Formula & Space group & Case & Method & Remark & Result & experimental value \\
\hline
TiTaWN3 & Pm & at 1.5 GPa & r2SCAN & - & computed band gap 0.00 eV & - \\
In4TeSe2S & P3m1 & - & LDA & doubtful: the gap is so narrow that the bands may be crossed or inverted & computed smallest direct gap 0.145 eV & - \\
Sn4GeSeTe4 & R3m & on the lattice of Pb4GeSeTe4 & PW91 & - & mean electron mass 0.27 electron masses & - \\
dicopper sulfide (Cu2S) & Pn-3m & - & revPBE & doubtful & bulk modulus 65 GPa & - \\
HfNbTi2O8 & Pmmm & - & MACE-MPA-0 (machine-learned potential) & - & bulk modulus 203 GPa & - \\
PtCoOSe & R3m & +0.75% uniaxial strain along [1-100] & MACE-MPA-0 (machine-learned potential) & doubtful: it relaxed to a cell whose proportions differ from the given one's by over 8% & volume 14.9 Å³ per atom & - \\
NbTi3O8 & C222 & -0.5% biaxial strain in the (001) plane & PBE & - & lattice constant a 5.438 Å; lattice constant b 9.676 Å; lattice constant c 5.497 Å; density 4.185 g/cm³; mean distance to the nearest neighbour 1.967 Å; shortest distance from O to its first shell of neighbours 1.946 Å & - \\
ordered In0.5Al0.5Sb & Pmm2 & - & PET-MAD-S 1.6 (machine-learned potential) & - & volume 25.4 Å³ per atom & - \\
InAuO & Cmme & - & PBE & - & energy of formation -0.28 eV per atom & - \\
WRu3O8 & Pmmm & +1% biaxial strain in the (001) plane & PBEsol & - & density of states within about 0.4 eV of the Fermi level 0.749 states/eV per atom; energy relative to the unstrained cell 3.825 meV/atom; mean in-plane stress, positive in tension 6.185 GPa & - \\
Sn3Pb3Si2 & Pmm2 & - & PET-OMat-S (machine-learned potential) & - & volume 34.4 Å³ per atom & - \\
MgH2 & Pa-3 & - & r2SCAN & - & energy relative to the rutile structure 37.13 meV/atom & - \\
HfV2Si6 & C222 & - & PET-OMAD-S (machine-learned potential) & without LO-TO splitting & top optical phonon 418 cm⁻¹ & - \\
ordered Sn0.25Si0.75 & P3m1 & at 6 GPa & r2SCAN+rVV10 & - & density of states within about 0.4 eV of the Fermi level 0.144 states/eV per atom & - \\
Hf5NbN6 & P-3m1 & - & r2SCAN & - & density of states within about 0.4 eV of the Fermi level 0.305 states/eV per atom & - \\
BaSrZr2O6 & P4/mmm & at 4 GPa & PBE & - & volume 14.5 Å³ per atom & - \\
SrMg2 & Fd-3m & - & PBE & - & energy of formation -0.10 eV per atom & SrMg2 (Laves phase, P63/mmc): formation enthalpy -21.3 kJ/mol \\
NbS2Br2 & - & two-dimensional structure & LDA & - & computed smallest direct gap 1.592 eV & - \\
RuSn2 & I4/mcm & at 5 GPa & WC & - & computed band gap 0.00 eV & - \\
wurtzite GaAs & P63mc & - & r2SCAN & - & computed band gap 0.94 eV & GaAs (phase not stated): band gap 1.43 eV (E0 gap) \\
In2GaAlO6 & Cm & +6.75% shear strain between [100] and [010] & optB88-vdW & - & computed band gap 1.13 eV & - \\
GaInNAs & P3m1 & - & PET-MAD-S 1.6 (machine-learned potential) & - & energy of formation -0.22 eV per atom & - \\
Ge2SbAsTe5 & P3m1 & -0.75% biaxial strain in the (0001) plane & rev-vdW-DF2 & - & lattice constant a 4.181 Å; lattice constant c 17.03 Å; density 6.314 g/cm³; mean distance to the nearest neighbour 2.949 Å; shortest distance from As to its first shell of neighbours 2.860 Å; longest distance from As to its first shell of neighbours 3.039 Å & - \\
α-manganese monoarsenide & P63/mmc & - & rSCAN & - & net moment 1.82 μB per atom & saturation moment per atom 1.7 μB (NiAs type) \\